DFT results

According to r2SCAN, PdCu2Au6 [No. 12] has a G-modulus of 29.3 GPa, a tensile modulus of 82.7 GPa, a Poisson's ratio ν of 0.41, a crystallographic density D_x of 16.4 g/cm³, a bulk modulus of 158 GPa and a universal elastic anisotropy (A_U) of 1.8.
At the r2SCAN level, Y2FeZnC [No. 123] shows a G-modulus of 57.9 GPa, a tensile modulus of 144 GPa, a Poisson's ratio ν of 0.25, a crystallographic density D_x of 5.62 g/cm³, a bulk modulus of 94.4 GPa and a universal elastic anisotropy (A_U) of 0.95.